Compound  Case  Method  Remark  Result
Si-doped monoclinic Hf0.5Zr0.5O2 (P21/c) with 6.25% of cation sites substituted  stress-free, one quasi-random Hf15Zr15Si2O64 cell  DFT (PBEsol)  -  mean static relative permittivity at constant strain 18.8; minimum principal value of the static relative permittivity tensor at fixed strain 16.2; middle eigenvalue of the static dielectric tensor at fixed strain 19.0; largest eigenvalue of the static dielectric tensor at fixed strain 21.0
Pb-doped monoclinic HfO2 (P21/c) with Pb on 3.12% of cation sites and charge-compensating vacancies on 1.56% of O sites  stress-free, one quasi-random Hf31PbO63 cell  DFT (LDA)  -  mean static relative permittivity at constant strain 18.1; minimum principal value of the static relative permittivity tensor at fixed strain 14.9; middle eigenvalue of the static dielectric tensor at fixed strain 18.9; largest eigenvalue of the static dielectric tensor at fixed strain 20.4
perovskite SrHfO3 with 1 Al for Hf and 1 Nb for Hf in 8 formula units  lowest arrangement found, stress-free, space group P-1, pseudocubic axes a ≤ b ≤ c, single domain at 0 K and fixed strain  DFT (PBEsol)  the same calculation in r2SCAN+rVV10 missed its lab check  average total (electronic + ionic) dielectric constant 41.6; static relative permittivity along the a axis 39.3; total (electronic + ionic) dielectric constant along b 42.6; c-axis static dielectric constant 42.8
Pca21-phase ZrO2 doped with 12.5% Al and 6.25% Ge (cation-site basis) and containing 3.12% compensating O vacancies (O-site basis)  stress-free, one quasi-random Zr26Al4Ge2O62 cell  hybrid DFT (HSE06)  the polar phase is strongly distorted  mean static relative permittivity at constant strain 24.6; static dielectric tensor component ε11 at fixed strain, with 1 along the long axis a 19.4; clamped static relative permittivity along b 25.9; static relative permittivity εr along the polar c-axis at constant strain 28.6
Ga-doped tetragonal (P42/nmc) Hf0.5Zr0.5O2 with Ga on 6.25% of cation sites and compensating vacancies on 1.56% of O sites  stress-free, one quasi-random Hf15Zr15Ga2O63 cell  DFT (LDA)  the same calculation in r2SCAN+rVV10 missed its lab check; linear only in small fields  mean static relative permittivity at constant strain 39.5; minimum principal value of the static relative permittivity tensor at fixed strain 20.1; middle eigenvalue of the static dielectric tensor at fixed strain 46.2; largest eigenvalue of the static dielectric tensor at fixed strain 52.3
monoclinic (P21/c) Hf0.5Zr0.5O2 with Ca on 3.12% of the cation sites and compensating vacancies on 1.56% of the O sites  stress-free, one quasi-random Zr16Hf15CaO63 cell  DFT (r2SCAN)  -  mean static relative permittivity at constant strain 18.7; minimum principal value of the static relative permittivity tensor at fixed strain 15.6; middle eigenvalue of the static dielectric tensor at fixed strain 19.6; largest eigenvalue of the static dielectric tensor at fixed strain 20.9
polar orthorhombic Hf0.5Zr0.5O2 (space group 29) with cation-site Gd at 6.25% and compensating O vacancies on 1.56% of the O sublattice  (111) film at -1% biaxial strain, one quasi-random Hf15Zr15Gd2O63 cell  DFT (PBEsol)  not checked against measurements  mean static relative permittivity at constant strain 23.7; out-of-plane static dielectric constant at fixed strain 24.1; mean electronic dielectric constant 5.26; static dielectric tensor component ε11 at fixed strain, with 1 along the long axis a 20.7; clamped static relative permittivity along b 25.4; static relative permittivity εr along the polar c-axis at constant strain 25.2
monoclinic (P21/c) ZrO2 with Ba on 3.12% of the cation sites and compensating vacancies on 1.56% of the O sites  clamped to the polar phase's (111) plane at +2% biaxial strain, in its own lowest orientation, one quasi-random Zr31BaO63 cell  DFT (r2SCAN)  not checked against measurements  mean static relative permittivity at constant strain 21.9; clamped out-of-plane static dielectric constant, long axis tilted ~55° and 2-fold axis ~55° from the film normal, the normal lying within the obtuse angle 23.0; mean electronic dielectric constant 4.97; minimum principal value of the static relative permittivity tensor at fixed strain 18.3; middle eigenvalue of the static dielectric tensor at fixed strain 23.4; largest eigenvalue of the static dielectric tensor at fixed strain 23.9
tetragonal (P42/nmc) HfO2 with Ce on 6.25% of the cation sites  clamped to the polar phase's (001) plane at -3% biaxial strain, in its own lowest orientation, one quasi-random Hf30Ce2O64 cell  r²SCAN+rVV10  this method missed its lab check; functionals disagree widely  mean static relative permittivity at constant strain 50.9; static εzz at fixed strain (z along both the film normal and the fourfold axis) 17.6; minimum principal value of the static relative permittivity tensor at fixed strain 17.6; middle eigenvalue of the static dielectric tensor at fixed strain 56.8; largest eigenvalue of the static dielectric tensor at fixed strain 78.2
tetragonal HfO2:Gd,Nb (P42/nmc, 6.25% Gd and 6.25% Nb relative to all cations)  stress-free, one quasi-random Hf28Gd2Nb2O64 cell  DFT (r2SCAN)  the same calculation in r2SCAN+rVV10 missed its lab check; the tetragonal cell is distorted, and is tetragonal only on average; linear only in small fields  mean static relative permittivity at constant strain 47.0; minimum principal value of the static relative permittivity tensor at fixed strain 20.4; middle eigenvalue of the static dielectric tensor at fixed strain 47.8; largest eigenvalue of the static dielectric tensor at fixed strain 72.8
polar orthorhombic (Pca21) Hf0.5Zr0.5O2 with Sc on 6.25% of the cation sites and compensating vacancies on 1.56% of the O sites  (001) film at -1% biaxial strain, one quasi-random Hf15Zr15Sc2O63 cell  DFT (PBEsol)  not checked against measurements  mean static relative permittivity at constant strain 23.2; out-of-plane static dielectric constant at fixed strain 24.8; mean electronic dielectric constant 5.28; static dielectric tensor component ε11 at fixed strain, with 1 along the long axis a 20.3; clamped static relative permittivity along b 24.4; static relative permittivity εr along the polar c-axis at constant strain 24.8
tetragonal (P42/nmc) ZrO2 with Si on 18.8% of the cation sites  stress-free, one quasi-random Zr26Si6O64 cell  DFT (PBEsol)  the same calculation in r2SCAN+rVV10 missed its lab check; the tetragonal cell is distorted, and is tetragonal only on average  mean static relative permittivity at constant strain 28.1; minimum principal value of the static relative permittivity tensor at fixed strain 20.5; middle eigenvalue of the static dielectric tensor at fixed strain 25.1; largest eigenvalue of the static dielectric tensor at fixed strain 38.6
monoclinic (P21/c) ZrO2 with Co on 3.12% of the cation sites and compensating vacancies on 1.56% of the O sites  stress-free, one quasi-random Zr31CoO63 cell  hybrid DFT (HSE06)  -  mean static relative permittivity at constant strain 19.0; minimum principal value of the static relative permittivity tensor at fixed strain 16.2; middle eigenvalue of the static dielectric tensor at fixed strain 19.8; largest eigenvalue of the static dielectric tensor at fixed strain 21.1
monoclinic (P21/c) ZrO2 with La on 12.5% of the cation sites and Nb on 12.5% of the cation sites  stress-free, one quasi-random Zr24La4Nb4O64 cell  r²SCAN+rVV10  -  mean static relative permittivity at constant strain 23.7; minimum principal value of the static relative permittivity tensor at fixed strain 18.4; middle eigenvalue of the static dielectric tensor at fixed strain 25.1; largest eigenvalue of the static dielectric tensor at fixed strain 27.5
Ce-doped monoclinic Hf0.5Zr0.5O2 (P21/c) with 6.25% of cation sites substituted  clamped to the polar phase's (001) plane at -3% biaxial strain, in its own lowest orientation, one quasi-random Hf15Zr15Ce2O64 cell  r²SCAN+rVV10  not checked against measurements  mean static relative permittivity at constant strain 18.3; static κ normal to the film at fixed strain, long axis out-of-plane, 2-fold axis in-plane 16.0; mean electronic dielectric constant 4.90; minimum principal value of the static relative permittivity tensor at fixed strain 15.7; middle eigenvalue of the static dielectric tensor at fixed strain 19.0; largest eigenvalue of the static dielectric tensor at fixed strain 20.1
Gd-doped tetragonal (P42/nmc) HfO2 with Gd on 6.25% of cation sites and compensating vacancies on 1.56% of O sites  clamped to the polar phase's (001) plane at -3% biaxial strain, in its own lowest orientation, one quasi-random Hf30Gd2O63 cell  r²SCAN+rVV10  this method missed its lab check  mean static relative permittivity at constant strain 40.1; static εzz at fixed strain (z along both the film normal and the fourfold axis) 19.1; minimum principal value of the static relative permittivity tensor at fixed strain 19.1; middle eigenvalue of the static dielectric tensor at fixed strain 48.1; largest eigenvalue of the static dielectric tensor at fixed strain 53.2
Mg-doped tetragonal (P42/nmc) HfO2 with Mg on 3.12% of cation sites and compensating vacancies on 1.56% of O sites  clamped to the polar phase's (111) plane at 0% biaxial strain, in its own lowest orientation, one quasi-random Hf31MgO63 cell  DFT (LDA)  the same calculation in r2SCAN+rVV10 missed its lab check; the tetragonal cell is distorted, and is tetragonal only on average  mean static relative permittivity at constant strain 30.6; zero-frequency out-of-plane permittivity, strain-clamped, with the fourfold axis roughly 55° from the film normal 31.1; minimum principal value of the static relative permittivity tensor at fixed strain 23.2; middle eigenvalue of the static dielectric tensor at fixed strain 31.9; largest eigenvalue of the static dielectric tensor at fixed strain 36.9
polar orthorhombic Hf0.5Zr0.5O2 (space group 29) with cation-site Er at 6.25% and compensating O vacancies on 1.56% of the O sublattice  (111) film at -2% biaxial strain, one quasi-random Hf15Zr15Er2O63 cell  DFT (r2SCAN)  not checked against measurements  mean static relative permittivity at constant strain 22.5; out-of-plane static dielectric constant at fixed strain 23.3; mean electronic dielectric constant 4.81; static dielectric tensor component ε11 at fixed strain, with 1 along the long axis a 19.4; clamped static relative permittivity along b 23.5; static relative permittivity εr along the polar c-axis at constant strain 24.7
monoclinic (P21/c) HfO2  clamped to the polar phase's (001) plane at +3% biaxial strain, in its own lowest orientation  r²SCAN+rVV10  not checked against measurements  mean static relative permittivity at constant strain 17.7; static permittivity normal to the film at fixed strain, with its long axis in the film's plane and its twofold axis in the film's plane 19.7; mean electronic dielectric constant 4.56; minimum principal value of the static relative permittivity tensor at fixed strain 15.0; middle eigenvalue of the static dielectric tensor at fixed strain 18.3; largest eigenvalue of the static dielectric tensor at fixed strain 19.8
Pca21-phase ZrO2 doped with 12.5% Gd and 6.25% Ti (cation-site basis) and containing 3.12% compensating O vacancies (O-site basis)  stress-free, one quasi-random Zr26Gd4Ti2O62 cell  hybrid DFT (HSE06)  the polar phase is strongly distorted  mean static relative permittivity at constant strain 26.8; static dielectric tensor component ε11 at fixed strain, with 1 along the long axis a 22.6; clamped static relative permittivity along b 27.9; static relative permittivity εr along the polar c-axis at constant strain 29.9
Sn-doped, O-deficient polar orthorhombic Pca2_1 HfO2 with Sn on 6.25% of cation sites and uncompensated vacancies on 1.56% of O sites  stress-free, one quasi-random Hf30Sn2O63 cell  DFT (LDA)  not checked against measurements  mean static relative permittivity at constant strain 21.6; mean electronic dielectric constant 5.27; static dielectric tensor component ε11 at fixed strain, with 1 along the long axis a 19.4; clamped static relative permittivity along b 23.3; static relative permittivity εr along the polar c-axis at constant strain 22.1
t-ZrO2 (P42/nmc)  clamped to the polar phase's (001) plane at -1% biaxial strain, in its own lowest orientation  DFT (LDA)  the same calculation in r2SCAN+rVV10 missed its lab check  mean static relative permittivity at constant strain 39.2; out-of-plane static permittivity at fixed strain, fourfold axis in plane 50.9; minimum principal value of the static relative permittivity tensor at fixed strain 19.8; middle eigenvalue of the static dielectric tensor at fixed strain 47.1; largest eigenvalue of the static dielectric tensor at fixed strain 50.9
tetragonal ZrO2:Al,Ta (P42/nmc, 6.25% Al and 6.25% Ta relative to all cations)  stress-free, one quasi-random Zr28Al2Ta2O64 cell  r²SCAN+rVV10  this method missed its lab check; the tetragonal cell is distorted, and is tetragonal only on average; the cell is held, and may deform if free; functionals disagree widely  mean static relative permittivity at constant strain 50.5; minimum principal value of the static relative permittivity tensor at fixed strain 18.0; middle eigenvalue of the static dielectric tensor at fixed strain 48.6; largest eigenvalue of the static dielectric tensor at fixed strain 84.8
polar orthorhombic Hf0.5Zr0.5O2 (space group 29) with cation-site Ba at 6.25% and compensating O vacancies on 3.12% of the O sublattice  (111) film at +2% biaxial strain, one quasi-random Hf15Zr15Ba2O62 cell  DFT (LDA)  not checked against measurements; the polar phase is strongly distorted  mean static relative permittivity at constant strain 29.0; out-of-plane static dielectric constant at fixed strain 26.2; mean electronic dielectric constant 5.25; static dielectric tensor component ε11 at fixed strain, with 1 along the long axis a 24.1; clamped static relative permittivity along b 28.0; static relative permittivity εr along the polar c-axis at constant strain 35.0
monoclinic (P21/c) ZrO2 with Y on 6.25% of the cation sites and F on 3.12% of the anion sites  stress-free, one quasi-random Zr30Y2O62F2 cell  DFT (LDA)  -  mean static relative permittivity at constant strain 19.0; minimum principal value of the static relative permittivity tensor at fixed strain 15.7; middle eigenvalue of the static dielectric tensor at fixed strain 19.9; largest eigenvalue of the static dielectric tensor at fixed strain 21.3
(La, Mo) co-doped monoclinic HfO2 (P21/c) with 6.25% La and 3.12% Mo on the cation sites  stress-free, one quasi-random Hf29La2MoO64 cell  DFT (r2SCAN)  -  mean static relative permittivity at constant strain 19.8; minimum principal value of the static relative permittivity tensor at fixed strain 15.8; middle eigenvalue of the static dielectric tensor at fixed strain 20.5; largest eigenvalue of the static dielectric tensor at fixed strain 23.2
tetragonal (P42/nmc) HfO2 with Ti on 12.5% of the cation sites  clamped to the polar phase's (001) plane at 0% biaxial strain, in its own lowest orientation, one quasi-random Hf28Ti4O64 cell  DFT (r2SCAN)  the same calculation in r2SCAN+rVV10 missed its lab check; the tetragonal cell is distorted, and is tetragonal only on average  mean static relative permittivity at constant strain 37.6; out-of-plane static permittivity at fixed strain, fourfold axis in plane 47.5; minimum principal value of the static relative permittivity tensor at fixed strain 18.2; middle eigenvalue of the static dielectric tensor at fixed strain 44.3; largest eigenvalue of the static dielectric tensor at fixed strain 50.4
anatase-phase TiO2  (001) film clamped to the lattice of LaNiO3, space group I41/amd, the ideal anatase cell's axes a ≤ b, single domain at 0 K and fixed strain  DFT (LDA)  the same calculation in r2SCAN+rVV10 missed its lab check  average total (electronic + ionic) dielectric constant 48.1; total (electronic + ionic) out-of-plane dielectric constant 27.3; static relative permittivity along the a axis 58.4; total (electronic + ionic) dielectric constant along b 58.4; c-axis static dielectric constant 27.3
perovskite-type SrTiO3/LaScO3 superlattice with (111) interfaces  2 and 2 cation planes in turn, stress-free, space group P1, pseudocubic axes a ≤ b ≤ c, single domain at 0 K and fixed strain  DFT (PBEsol)  the same calculation in r2SCAN+rVV10 missed its lab check; the cell is polar, so this may be a frozen ferroelectric's response; omits the quantum motion that keeps real SrTiO3 non-polar  average total (electronic + ionic) dielectric constant 52.0; static dielectric constant perpendicular to the layers 52.9; static relative permittivity along the a axis 52.7; total (electronic + ionic) dielectric constant along b 50.9; c-axis static dielectric constant 52.5
(In, Ta) co-doped monoclinic ZrO2 (P21/c) with 3.12% In and 3.12% Ta on the cation sites  stress-free, one quasi-random Zr30InTaO64 cell  DFT (r2SCAN)  -  mean static relative permittivity at constant strain 20.2; minimum principal value of the static relative permittivity tensor at fixed strain 16.6; middle eigenvalue of the static dielectric tensor at fixed strain 21.2; largest eigenvalue of the static dielectric tensor at fixed strain 22.9
Si-doped monoclinic HfO2 (P21/c) with 12.5% of cation sites substituted  stress-free, one quasi-random Hf28Si4O64 cell  hybrid DFT (HSE06)  the monoclinic phase is strongly distorted  mean static relative permittivity at constant strain 19.4; minimum principal value of the static relative permittivity tensor at fixed strain 15.1; middle eigenvalue of the static dielectric tensor at fixed strain 19.6; largest eigenvalue of the static dielectric tensor at fixed strain 23.4
P42/nmc tetragonal HfO2 containing 6.25% titanium on the metal sites  stress-free, one quasi-random Hf30Ti2O64 cell  DFT (LDA)  the same calculation in r2SCAN+rVV10 missed its lab check; the tetragonal cell is distorted, and is tetragonal only on average; the cell is held, and may deform if free  mean static relative permittivity at constant strain 49.9; minimum principal value of the static relative permittivity tensor at fixed strain 20.1; middle eigenvalue of the static dielectric tensor at fixed strain 59.6; largest eigenvalue of the static dielectric tensor at fixed strain 70.1